r2SCAN meta-GGA gives the near-interfacial N_Si defect with H incorporated in Si₄O₅N₂-on-Si(001) (in the silicon, 2.1 Å away from interface 1) (remark: one site in one model; the passivant doesn't stay bonded at the defect; this method missed its lab check) a Si-H bond length (charge state 0) of 1.492 Å, a harmonic Si-H stretch wavenumber (charge state 0) of 2151 cm-1, an anharmonic Si-H stretch wavenumber (charge state 0) of 2079 cm-1, a harmonic Si-D stretch wavenumber (charge state 0) of 1548 cm-1 and an anharmonic Si-D stretch wavenumber (charge state 0) of 1510 cm-1.